Within harmonic transition-state theory on rev-vdW-DF2, the reaction Rh(acac)(CO)2* → Rh(CO)2* + acac* on Rh(211) precovered with 1.7 acac per nm² (1.78 nm² cell, acac: acetylacetonate) (remark: this method missed its lab check on clean surfaces' barriers; may be too fast, as any rise to the separated fragments isn't counted) is found to have a lg(k_fwd/s⁻¹) at 200 °C of 6.7, a lg(k_fwd/s⁻¹) at 300 °C of 7.6 and a lg(k_fwd/s⁻¹) at 400 °C of 8.2. Within harmonic transition-state theory on RPBE//rev-vdW-DF2, the elementary step Mo(CH2CHCH2)3(CH2CHCH)* → Mo(CH2CHCH2)3* + CH2CHCH* on Mo(110) at an O precoverage of 9.1 nm⁻² (lateral cell area: 1.75 nm²) is found to have a lg(k_fwd/s⁻¹) at 200 °C of 8.7, a lg(k_fwd/s⁻¹) at 300 °C of 9.6, a lg(k_fwd/s⁻¹) at 400 °C of 10.2 and a log10 of the backward rate constant in site⁻¹ s⁻¹ at 300 °C and unit coverages of 2.6. Within harmonic transition-state theory on optB88-vdW//rev-vdW-DF2, the reaction CH3C* → CH2C* + H* on Al/Ru-terminated RuAl(110) (remark: the same calculation in rev-vdW-DF2 missed its lab check on barriers) is found to have a lg(k_fwd/s⁻¹) at 200 °C of 6.0, a lg(k_fwd/s⁻¹) at 300 °C of 7.1, a lg(k_fwd/s⁻¹) at 400 °C of 7.9 and a log10 of the backward rate constant in site⁻¹ s⁻¹ at 300 °C and unit coverages of 8.2. Within harmonic transition-state theory on RPBE//rev-vdW-DF2, the reaction Ni(EtCp)2* → Ni(cyclo[C(CHCH3)CHCHCHCH])(EtCp)* + H* on Ni/Si-terminated NiSi(111) precovered with 3.9 CH3 per nm² (lateral cell area: 1.54 nm²) (remark: may be too fast, as any rise to the separated fragments isn't counted; the reactant is unbound in this method, so this means little) is found to have a lg(k_fwd/s⁻¹) at 200 °C of 5.7, a lg(k_fwd/s⁻¹) at 300 °C of 7.1 and a lg(k_fwd/s⁻¹) at 400 °C of 8.1. the reaction cyclo[CH(O)CHCHCHCH]* → (Cp)* + O* on Ir(100) was studied in harmonic transition-state theory on RPBE//rev-vdW-DF2, where its lg(k_fwd/s⁻¹) at 200 °C equals 7.0, its lg(k_fwd/s⁻¹) at 300 °C equals 8.1, its lg(k_fwd/s⁻¹) at 400 °C equals 8.9 and its log10 of the backward rate constant in site⁻¹ s⁻¹ at 300 °C and unit coverages equals -0.4. the loss of one H atom from adsorbed Ru(CH2CHCH2)2 to the Ru(0001) surface, leaving Ru(CH2CHCH2)(CH2CHCH)* and H* was studied in harmonic transition-state theory on r2SCAN+rVV10//rev-vdW-DF2 (remark: the same calculation in rev-vdW-DF2 missed its lab check on barriers), where its lg(k_fwd/s⁻¹) at 200 °C equals 11.6, its lg(k_fwd/s⁻¹) at 300 °C equals 11.8, its lg(k_fwd/s⁻¹) at 400 °C equals 11.9 and its log10 of the backward rate constant in site⁻¹ s⁻¹ at 300 °C and unit coverages equals 5.8. CH3C(CH3)NCCH3(ads) → CH3C(CH3)N(ads) + CH3C(ads) on Ni2Al3(10-11) with Al termination was studied in harmonic transition-state theory on r2SCAN+rVV10//rev-vdW-DF2 (remark: the same calculation in rev-vdW-DF2 missed its lab check on barriers), where its lg(k_fwd/s⁻¹) at 200 °C equals 5.5, its lg(k_fwd/s⁻¹) at 300 °C equals 7.1, its lg(k_fwd/s⁻¹) at 400 °C equals 8.2 and its log10 of the backward rate constant in site⁻¹ s⁻¹ at 300 °C and unit coverages equals -9.8. Within harmonic transition-state theory on optB88-vdW//rev-vdW-DF2, the reaction MoH2Cp2* → MoHCp2* + H* on Si-terminated tetragonal MoSi2(112) precovered with 6.1 Cl per nm² (lateral cell area: 1.65 nm²) (remark: the same calculation in rev-vdW-DF2 missed its lab check on clean surfaces' barriers; the surface itself rearranges; includes a transfer of charge that depends on the cell, and is probably overstated; the layer rearranges into a higher form than its reference, and a lower one may exist; the search may have missed a lower arrangement of the layer; may include a further rebuilding of the surface; getting through the layer probably has a higher barrier; may be too fast, as any rise to the separated fragments isn't counted) is found to have a lg(k_fwd/s⁻¹) at 200 °C of 6.8, a lg(k_fwd/s⁻¹) at 300 °C of 7.6 and a lg(k_fwd/s⁻¹) at 400 °C of 8.3. Within harmonic transition-state theory on optB88-vdW//rev-vdW-DF2, the reaction Hf(Cp)* → Hf(cyclo[CCHCHCHCH])* + H* on Hf/N-terminated HfN(100) (remark: the same calculation in rev-vdW-DF2 missed its lab check on barriers) is found to have a lg(k_fwd/s⁻¹) at 200 °C of 1.3, a lg(k_fwd/s⁻¹) at 300 °C of 3.2, a lg(k_fwd/s⁻¹) at 400 °C of 4.6 and a log10 of the backward rate constant in site⁻¹ s⁻¹ at 300 °C and unit coverages of 0.9.